Calculated properties

hexagonal InN, point defect P_N, zero net charge / DFT-HSE06 / shortest P–In distance around P (×3) 2.41 Å / longitudinal force constant Φ_L(P–In) for the 3 In atoms nearest to P 9.5 eV/Å² / separation between phosphorus and its 4th closest neighboring indium atom 2.44 Å / P–In stretching force constant for the 4th nearest In atom 8.4 eV/Å²